Simulation summary

r2SCAN + T-matrix and Boltzmann transport predicts that selenium substituting for nitrogen (SeN) in 2H-aluminum nitride (charge +1, no free-carrier scattering, 1e20 defects/cm³) (remark: this method missed its lab check on dopants that give free carriers; the defect's scattering is probably a little low) has an average phonon-defect scattering rate at 2 THz of 1.4 ns⁻¹, an average phonon-defect scattering rate at 3 THz of 20 ns⁻¹, an average phonon-defect scattering rate at 4 THz of 300 ns⁻¹, an average phonon-defect scattering rate at 6 THz of 100 ns⁻¹, an average phonon-defect scattering rate at 8 THz of 110 ns⁻¹ and an average phonon-defect scattering rate at 12 THz of 140 ns⁻¹. r2SCAN + T-matrix and Boltzmann transport gives platinum substituting for carbon (PtC) in 4H-silicon carbide (4H polytype, quasi-cubic (k) C site, charge +2, no free-carrier scattering, 1e20 defects/cm³) (remark: this method missed its lab check on dopants that give free carriers; the defect's scattering is probably a little low) an average phonon-defect scattering rate at 2 THz of 95 ns⁻¹, an average phonon-defect scattering rate at 3 THz of 560 ns⁻¹, an average phonon-defect scattering rate at 4 THz of 100 ns⁻¹, an average phonon-defect scattering rate at 6 THz of 47 ns⁻¹, an average phonon-defect scattering rate at 8 THz of 110 ns⁻¹ and an average phonon-defect scattering rate at 12 THz of 150 ns⁻¹. r2SCAN + T-matrix and Boltzmann transport gives carbon substituting for silicon (CSi) in beta-silicon nitride (charge -2, C relaxed off the site, no free-carrier scattering, 1e20 defects/cm³) (remark: this method missed its lab check on dopants that give free carriers; the defect's scattering is probably a little low; this method makes the pure crystal's conductivity far too high) an average phonon-defect scattering rate at 2 THz of 0.45 ns⁻¹, an average phonon-defect scattering rate at 3 THz of 3.6 ns⁻¹, an average phonon-defect scattering rate at 4 THz of 7.6 ns⁻¹, an average phonon-defect scattering rate at 6 THz of 94 ns⁻¹, an average phonon-defect scattering rate at 8 THz of 120 ns⁻¹ and an average phonon-defect scattering rate at 12 THz of 140 ns⁻¹. PBEsol (partly with r2SCAN force constants) + T-matrix and Boltzmann transport predicts that aluminum substituting for gallium (AlGa) in β-gallium(III) oxide in C2/m (tetrahedral Ga site, neutral, 1e20 defects/cm³) (remark: the same calculation in r2SCAN missed its lab check; the longest shear waves are probably too slow) has an average phonon-defect scattering rate at 1 THz of 0.047 ns⁻¹. PBEsol (partly with r2SCAN force constants) + T-matrix and Boltzmann transport gives As on Mg's site in MgO in Fm-3m (charge +1, no free-carrier scattering, 1e20 defects/cm³) (remark: the same calculation in r2SCAN missed its lab check on dopants that give free carriers; the defect's scattering is probably a little low) an average phonon-defect scattering rate at 2 THz of 0.54 ns⁻¹, an average phonon-defect scattering rate at 3 THz of 4.1 ns⁻¹, an average phonon-defect scattering rate at 4 THz of 49 ns⁻¹, an average phonon-defect scattering rate at 6 THz of 92 ns⁻¹, an average phonon-defect scattering rate at 8 THz of 84 ns⁻¹ and an average phonon-defect scattering rate at 12 THz of 140 ns⁻¹. PBEsol (partly with r2SCAN force constants) + T-matrix and Boltzmann transport predicts that hydrogen substituting for arsenic (HAs) in zinc blende gallium arsenide in F4̄3m (charge +2, H relaxed off the site, no free-carrier scattering, 1e20 defects/cm³) (remark: the same calculation in r2SCAN missed its lab check on dopants that give free carriers; the defect's scattering is probably a little low; rough, as an atom is too loosely held to be harmonic) has an average phonon-defect scattering rate at 0.5 THz of 1.4 ns⁻¹, an average phonon-defect scattering rate at 1 THz of 61 ns⁻¹, an average phonon-defect scattering rate at 1.5 THz of 140 ns⁻¹, an average phonon-defect scattering rate at 2 THz of 100 ns⁻¹, an average phonon-defect scattering rate at 3 THz of 86 ns⁻¹ and an average phonon-defect scattering rate at 4 THz of 46 ns⁻¹. HSE06 (partly with r2SCAN force constants) + T-matrix and Boltzmann transport gives magnesium substituting for gallium (MgGa) in zinc blende gallium phosphide (charge -1, no free-carrier scattering, 1e20 defects/cm³) (remark: the same calculation in r2SCAN missed its lab check on dopants that give free carriers; the defect's scattering is probably a little low) an average phonon-defect scattering rate at 0.5 THz of 0.011 ns⁻¹, an average phonon-defect scattering rate at 1 THz of 0.19 ns⁻¹, an average phonon-defect scattering rate at 1.5 THz of 1.1 ns⁻¹, an average phonon-defect scattering rate at 2 THz of 4.6 ns⁻¹ and an average phonon-defect scattering rate at 3 THz of 28 ns⁻¹. HSE06 (partly with r2SCAN force constants) + T-matrix and Boltzmann transport gives nitrogen substituting for oxygen (NO) in rutile tin dioxide in P4₂/mnm (neutral, 1 unpaired electron, 1e20 defects/cm³) (remark: the same calculation in r2SCAN missed its lab check; leaves out scattering by the defect's spin or reorientation) an average phonon-defect scattering rate at 1.5 THz of 0.10 ns⁻¹, an average phonon-defect scattering rate at 2 THz of 0.38 ns⁻¹, an average phonon-defect scattering rate at 3 THz of 3.4 ns⁻¹, an average phonon-defect scattering rate at 4 THz of 6.0 ns⁻¹, an average phonon-defect scattering rate at 6 THz of 5.2 ns⁻¹ and an average phonon-defect scattering rate at 8 THz of 22 ns⁻¹. r2SCAN + T-matrix and Boltzmann transport gives interstitial Fe in bixbyite In2O3 in Ia-3 (charge +2, 4 unpaired electrons, no free-carrier scattering, 1e20 defects/cm³) (remark: this method missed its lab check on dopants that give free carriers; the defect's scattering is probably a little low; leaves out scattering by the defect's spin or reorientation; rough, as an atom is too loosely held to be harmonic) an average phonon-defect scattering rate at 0.5 THz of 0.38 ns⁻¹, an average phonon-defect scattering rate at 1 THz of 11 ns⁻¹, an average phonon-defect scattering rate at 1.5 THz of 100 ns⁻¹, an average phonon-defect scattering rate at 2 THz of 170 ns⁻¹, an average phonon-defect scattering rate at 3 THz of 110 ns⁻¹ and an average phonon-defect scattering rate at 4 THz of 94 ns⁻¹. PBEsol (partly with r2SCAN force constants) + T-matrix and Boltzmann transport gives Zn on Ga's site in zinc-blende GaSb in F-43m (charge -1, no free-carrier scattering, 1e20 defects/cm³) (remark: the same calculation in r2SCAN missed its lab check on dopants that give free carriers; the defect's scattering is probably a little low; the host's gap nearly or wholly closes in this functional) an average phonon-defect scattering rate at 0.5 THz of 0.011 ns⁻¹, an average phonon-defect scattering rate at 1 THz of 0.34 ns⁻¹, an average phonon-defect scattering rate at 1.5 THz of 5.1 ns⁻¹, an average phonon-defect scattering rate at 2 THz of 5.4 ns⁻¹ and an average phonon-defect scattering rate at 3 THz of 0.51 ns⁻¹. r2SCAN + T-matrix and Boltzmann transport predicts that N on O's site in monoclinic HfO2 in P21/c (threefold O site, charge -1, no free-carrier scattering, 1e20 defects/cm³) (remark: this method missed its lab check on dopants that give free carriers; the defect's scattering is probably a little low; the host's anharmonic force constants fit less well than usual) has an average phonon-defect scattering rate at 1.5 THz of 0.20 ns⁻¹, an average phonon-defect scattering rate at 2 THz of 0.81 ns⁻¹, an average phonon-defect scattering rate at 3 THz of 10 ns⁻¹, an average phonon-defect scattering rate at 4 THz of 14 ns⁻¹, an average phonon-defect scattering rate at 6 THz of 13 ns⁻¹ and an average phonon-defect scattering rate at 8 THz of 25 ns⁻¹. HSE06 (partly with r2SCAN force constants) + T-matrix and Boltzmann transport predicts that titanium substituting for boron (TiB) in zinc blende boron phosphide in F4̄3m (charge +1, Ti relaxed off the site, no free-carrier scattering, 1e20 defects/cm³) (remark: the same calculation in r2SCAN missed its lab check on dopants that give free carriers; from a small supercell, whose images affect the defect strongly) has an average phonon-defect scattering rate at 1.5 THz of 0.19 ns⁻¹, an average phonon-defect scattering rate at 2 THz of 0.65 ns⁻¹, an average phonon-defect scattering rate at 3 THz of 4.4 ns⁻¹, an average phonon-defect scattering rate at 4 THz of 34 ns⁻¹, an average phonon-defect scattering rate at 6 THz of 190 ns⁻¹ and an average phonon-defect scattering rate at 8 THz of 170 ns⁻¹. r2SCAN + T-matrix and Boltzmann transport predicts that interstitial Fe in C in Fd-3m (charge +1, 1 unpaired electron, no free-carrier scattering, 1e20 defects/cm³) (remark: this method missed its lab check on dopants that give free carriers; leaves out scattering by the defect's spin or reorientation) has an average phonon-defect scattering rate at 4 THz of 3.5 ns⁻¹, an average phonon-defect scattering rate at 6 THz of 41 ns⁻¹, an average phonon-defect scattering rate at 8 THz of 510 ns⁻¹, an average phonon-defect scattering rate at 12 THz of 190 ns⁻¹, an average phonon-defect scattering rate at 16 THz of 220 ns⁻¹ and an average phonon-defect scattering rate at 24 THz of 210 ns⁻¹. r2SCAN + T-matrix and Boltzmann transport gives molybdenum substituting for boron (MoB) in c-boron nitride (charge +1, 2 unpaired electrons, no free-carrier scattering, 1e20 defects/cm³) (remark: this method missed its lab check on dopants that give free carriers; the defect's scattering is probably a little low; leaves out scattering by the defect's spin or reorientation) an average phonon-defect scattering rate at 3 THz of 4.9 ns⁻¹, an average phonon-defect scattering rate at 4 THz of 100 ns⁻¹, an average phonon-defect scattering rate at 6 THz of 110 ns⁻¹, an average phonon-defect scattering rate at 8 THz of 52 ns⁻¹, an average phonon-defect scattering rate at 12 THz of 74 ns⁻¹ and an average phonon-defect scattering rate at 16 THz of 110 ns⁻¹. PBEsol (partly with r2SCAN force constants) + T-matrix and Boltzmann transport predicts that the sodium interstitial (Naᵢ) in α-aluminum oxide (charge +1, no free-carrier scattering, 1e20 defects/cm³) (remark: the same calculation in r2SCAN missed its lab check on dopants that give free carriers; the defect's scattering is probably a little low) has an average phonon-defect scattering rate at 2 THz of 0.34 ns⁻¹, an average phonon-defect scattering rate at 3 THz of 1.8 ns⁻¹, an average phonon-defect scattering rate at 4 THz of 6.0 ns⁻¹, an average phonon-defect scattering rate at 6 THz of 69 ns⁻¹, an average phonon-defect scattering rate at 8 THz of 130 ns⁻¹ and an average phonon-defect scattering rate at 12 THz of 160 ns⁻¹. r2SCAN + T-matrix and Boltzmann transport predicts that Ge on P's site in zinc-blende InP in F-43m (charge -1, no free-carrier scattering, 1e20 defects/cm³) (remark: this method missed its lab check on dopants that give free carriers; the defect's scattering is probably a little low) has an average phonon-defect scattering rate at 0.5 THz of 0.014 ns⁻¹, an average phonon-defect scattering rate at 1 THz of 0.41 ns⁻¹, an average phonon-defect scattering rate at 1.5 THz of 14 ns⁻¹, an average phonon-defect scattering rate at 2 THz of 43 ns⁻¹ and an average phonon-defect scattering rate at 3 THz of 28 ns⁻¹. r2SCAN + T-matrix and Boltzmann transport predicts that tellurium on a lattice site (TeGe) in alpha-germanium (charge +2, no free-carrier scattering, 1e20 defects/cm³) (remark: this method missed its lab check on dopants that give free carriers) has an average phonon-defect scattering rate at 0.5 THz of 0.019 ns⁻¹, an average phonon-defect scattering rate at 1 THz of 0.41 ns⁻¹, an average phonon-defect scattering rate at 1.5 THz of 4.5 ns⁻¹, an average phonon-defect scattering rate at 2 THz of 45 ns⁻¹, an average phonon-defect scattering rate at 3 THz of 23 ns⁻¹ and an average phonon-defect scattering rate at 4 THz of 17 ns⁻¹. HSE06 (partly with r2SCAN force constants) + T-matrix and Boltzmann transport gives Br on N's site in wurtzite GaN in P63mc (charge +2, no free-carrier scattering, 1e20 defects/cm³) (remark: the same calculation in r2SCAN missed its lab check on dopants that give free carriers; the defect's scattering is probably a little low) an average phonon-defect scattering rate at 1 THz of 0.10 ns⁻¹, an average phonon-defect scattering rate at 1.5 THz of 0.68 ns⁻¹, an average phonon-defect scattering rate at 2 THz of 3.5 ns⁻¹, an average phonon-defect scattering rate at 3 THz of 140 ns⁻¹, an average phonon-defect scattering rate at 4 THz of 79 ns⁻¹ and an average phonon-defect scattering rate at 6 THz of 93 ns⁻¹. HSE06 (partly with r2SCAN force constants) + T-matrix and Boltzmann transport predicts that a Zn-for-B substitution in cubic BAs (charge -1, defect conc. 1E20 cm-3, w/o free-carrier scattering) (remark: the same calculation in r2SCAN missed its lab check on dopants that give free carriers) has an average phonon-defect scattering rate at 1.5 THz of 0.33 ns⁻¹, an average phonon-defect scattering rate at 2 THz of 1.4 ns⁻¹, an average phonon-defect scattering rate at 3 THz of 40 ns⁻¹, an average phonon-defect scattering rate at 4 THz of 110 ns⁻¹, an average phonon-defect scattering rate at 6 THz of 64 ns⁻¹ and an average phonon-defect scattering rate at 8 THz of 40 ns⁻¹. PBEsol (partly with r2SCAN force constants) + T-matrix and Boltzmann transport gives nitrogen substituting for oxygen (NO) in rhombohedral indium gallium zinc oxide in R3m (ordered model, (3 Ga + 1 Zn)-coordinated O site, charge -1, no free-carrier scattering, 1e20 defects/cm³) (remark: the same calculation in r2SCAN missed its lab check on dopants that give free carriers; the defect's scattering is probably a little low; the real, disordered material conducts heat much less well) an average phonon-defect scattering rate at 0.5 THz of 0.0053 ns⁻¹, an average phonon-defect scattering rate at 1 THz of 0.077 ns⁻¹, an average phonon-defect scattering rate at 1.5 THz of 0.39 ns⁻¹, an average phonon-defect scattering rate at 2 THz of 2.3 ns⁻¹, an average phonon-defect scattering rate at 3 THz of 9.0 ns⁻¹ and an average phonon-defect scattering rate at 4 THz of 16 ns⁻¹. HSE06 (partly with r2SCAN force constants) + T-matrix and Boltzmann transport predicts that Sb on Si's site in zinc-blende GeSi in F-43m (ordered model, charge +1, no free-carrier scattering, 1e20 defects/cm³) (remark: the same calculation in r2SCAN missed its lab check on dopants that give free carriers; the real, disordered material conducts heat much less well) has an average phonon-defect scattering rate at 0.5 THz of 0.017 ns⁻¹, an average phonon-defect scattering rate at 1 THz of 0.36 ns⁻¹, an average phonon-defect scattering rate at 1.5 THz of 3.3 ns⁻¹, an average phonon-defect scattering rate at 2 THz of 44 ns⁻¹, an average phonon-defect scattering rate at 3 THz of 59 ns⁻¹ and an average phonon-defect scattering rate at 4 THz of 34 ns⁻¹. HSE06 (partly with r2SCAN force constants) + T-matrix and Boltzmann transport predicts that Si on Al's site in zinc-blende AlAs in F-43m (charge +1, no free-carrier scattering, 1e20 defects/cm³) (remark: the same calculation in r2SCAN missed its lab check on dopants that give free carriers; the defect's scattering is probably a little low) has an average phonon-defect scattering rate at 0.5 THz of 0.0019 ns⁻¹, an average phonon-defect scattering rate at 1 THz of 0.034 ns⁻¹, an average phonon-defect scattering rate at 1.5 THz of 0.22 ns⁻¹, an average phonon-defect scattering rate at 2 THz of 1.4 ns⁻¹, an average phonon-defect scattering rate at 3 THz of 18 ns⁻¹ and an average phonon-defect scattering rate at 4 THz of 21 ns⁻¹. r2SCAN + T-matrix and Boltzmann transport predicts that carbon substituting for beryllium (CBe) in α-beryllium oxide (charge +2, no free-carrier scattering, 1e20 defects/cm³) (remark: this method missed its lab check on dopants that give free carriers; the defect's scattering is probably a little low) has an average phonon-defect scattering rate at 3 THz of 0.21 ns⁻¹, an average phonon-defect scattering rate at 4 THz of 0.80 ns⁻¹, an average phonon-defect scattering rate at 6 THz of 6.5 ns⁻¹, an average phonon-defect scattering rate at 8 THz of 37 ns⁻¹, an average phonon-defect scattering rate at 12 THz of 170 ns⁻¹ and an average phonon-defect scattering rate at 16 THz of 220 ns⁻¹. HSE06 (partly with r2SCAN force constants) + T-matrix and Boltzmann transport gives the hydrogen interstitial (Hᵢ) in zinc blende aluminum phosphide in F4̄3m (charge +1, no free-carrier scattering, 1e20 defects/cm³) (remark: the same calculation in r2SCAN missed its lab check on dopants that give free carriers; the defect's scattering is probably a little low; rough, as an atom is too loosely held to be harmonic) an average phonon-defect scattering rate at 1 THz of 1.2 ns⁻¹, an average phonon-defect scattering rate at 1.5 THz of 17 ns⁻¹, an average phonon-defect scattering rate at 2 THz of 230 ns⁻¹, an average phonon-defect scattering rate at 3 THz of 94 ns⁻¹, an average phonon-defect scattering rate at 4 THz of 74 ns⁻¹ and an average phonon-defect scattering rate at 6 THz of 57 ns⁻¹. HSE06 (partly with r2SCAN force constants) + T-matrix and Boltzmann transport predicts that gold substituting for zinc (AuZn) in wurtzite zinc oxide in P6₃mc (charge -1, Au relaxed off the site, no free-carrier scattering, 1e20 defects/cm³) (remark: the same calculation in r2SCAN missed its lab check on dopants that give free carriers; the defect's scattering is probably a little low) has an average phonon-defect scattering rate at 1.5 THz of 64 ns⁻¹, an average phonon-defect scattering rate at 2 THz of 160 ns⁻¹, an average phonon-defect scattering rate at 3 THz of 65 ns⁻¹ and an average phonon-defect scattering rate at 4 THz of 67 ns⁻¹. r2SCAN + T-matrix and Boltzmann transport gives antimony substituting for arsenic (SbAs) in zinc blende indium arsenide in F4̄3m (neutral, 1e20 defects/cm³) (remark: this method missed its lab check; the host's gap nearly or wholly closes in this functional) an average phonon-defect scattering rate at 0.5 THz of 0.017 ns⁻¹, an average phonon-defect scattering rate at 1 THz of 0.82 ns⁻¹, an average phonon-defect scattering rate at 1.5 THz of 25 ns⁻¹ and an average phonon-defect scattering rate at 2 THz of 11 ns⁻¹.